DFT results

r2SCAN+SOC gives AuGaTe₂ in I4̄2d, tetragonal a formation energy of -0.3 eV per atom.
HSE06 gives Mg₂Si₂P₃Bi in C2, monoclinic (remark: doubtful: it includes the strain energy of another functional's geometry) a formation energy of -0.3 eV per atom.
GGA-PBEsol predicts that Pb₄Ta₂O₉ in P6₃/m, hexagonal has a formation energy of -1.9 eV per atom.
HSE06 gives LiZrRuAs in F4̄3m, cubic a formation energy of -0.8 eV per atom.
HSE06 gives stannite Cu₂ZnGeSe₄ in I4̄2m, tetragonal a formation energy of -0.5 eV per atom.
PET-OMat-S (machine-learned potential) gives Hg₃NCl₃ in Pm, monoclinic a formation energy of -0.2 eV per atom.
PBEsol+D3(BJ) predicts that ZnGa₂Se₄ in P4̄2m, tetragonal has a formation energy of -0.6 eV per atom.
r²SCAN gives MgSc2SeSTe2 in P1 a formation energy of -1.4 eV per atom.